Calculated properties

With r2SCAN, we obtain for the NaLi3SiO4 (001) surface (No. 87) a surface energy of 0.81 J m-2.
With r2SCAN, we obtain for the Ca6TaO8 (110) surface (No. 225) a surface energy of 0.76 J m-2.
With r2SCAN, we obtain for the La5Mn5O16 (010) surface (No. 1) a surface energy of 1.25 J m-2.
With r2SCAN, we obtain for the (101) surface of CuO (copper(II) oxide) (No. 131) a surface energy of 0.96 J m-2.
With r2SCAN, we obtain for the Ti2VO5 (100) surface (No. 15) a surface energy of 1.32 J m-2.
With r2SCAN+rVV10, we obtain for the (110) surface of BiCu2O4 (I41/a) a surface energy of 1.11 J m-2.
Calculations on the (0001) surface of Ba2Mg2Al15 (R-3m) with r2SCAN+rVV10 yield a surface energy of 0.87 J m-2.
Calculations on the La2Zn5Al (001) surface (No. 38) with PBEsol yield a surface energy of 1.10 J m-2.
With r2SCAN, we obtain for the Mg2Co3Si (11-22) surface (No. 194) a surface energy of 1.84 J m-2.
With r2SCAN, we obtain for the CaGdO2 (10-14) surface (No. 166) a surface energy of 0.76 J m-2.
With r2SCAN, we obtain for the Fe3Pt7 (311) surface (No. 12) a surface energy of 1.90 J m-2.
Calculations on the Ta3Al2N (110) surface (No. 213) with r2SCAN yield a surface energy of 2.34 J m-2.
Calculations on the (311) surface of Ru5Ir7 (Cm) with r2SCAN yield a surface energy of 2.64 J m-2.
Calculations on the Sr8Zr7WO24 (01-1) surface (No. 2) with r2SCAN yield a surface energy of 1.43 J m-2.
With r2SCAN, we obtain for the LaAgF4 (100) surface (No. 123) a surface energy of 0.53 J m-2.
Calculations on the Ca3Ag2Ga9 (031) surface (No. 59) with r2SCAN yield a surface energy of 0.88 J m-2.
With r2SCAN, we obtain for the (0001) surface of SiTe (silicon monotelluride) (No. 160) a surface energy of 0.20 J m-2.
Calculations on the Y4Mg3Co2 (100) surface (No. 10) with r2SCAN+rVV10 yield a surface energy of 1.07 J m-2.
With r2SCAN, we obtain for the LuSnSbO6 (10-11) surface (No. 149) a surface energy of 1.25 J m-2.
With r2SCAN+rVV10, we obtain for the Tl3VSe2S2 (331) surface (No. 42) a surface energy of 0.33 J m-2.
With r2SCAN, we obtain for the (211) surface of Sc2AgGe2 (P4/mbm) a surface energy of 1.15 J m-2.
Calculations on the CuHg2AlSe4 (103) surface (No. 82) with r2SCAN+rVV10 yield a surface energy of 0.51 J m-2.
With r2SCAN, we obtain for the Ba3GaO5 (101) surface (No. 140) a surface energy of 0.55 J m-2.
With r2SCAN, we obtain for the Zn3BeS4 (102) surface (No. 121) a surface energy of 0.57 J m-2.
Calculations on the Y2Ir2Cu (101) surface (No. 71) with r2SCAN yield a surface energy of 1.53 J m-2.
Calculations on the BaPdGe3 (114) surface (No. 107) with r2SCAN yield a surface energy of 0.83 J m-2.
With r2SCAN, we obtain for the (211) surface of PaTiTc2 (Fm-3m) a surface energy of 1.75 J m-2.
Calculations on the NaBi4Cu3W8O32 (100) surface (No. 2) with r2SCAN (remark: perhaps lowered by a distortion) yield a surface energy of 0.46 J m-2.
With r2SCAN, we obtain for the (110) surface of ZnBe3Se4 (I-42m) a surface energy of 0.52 J m-2.
With r2SCAN, we obtain for the (110) surface of La6Zn2O10(O2) (No. 8) a surface energy of 0.97 J m-2.
Calculations on the (0001) surface of Sc17B36Te (R-3m) with r2SCAN yield a surface energy of 2.74 J m-2.
Calculations on the hexagonal close-packed osmium (0001) surface with r2SCAN+rVV10 yield a surface energy of 3.68 J m-2.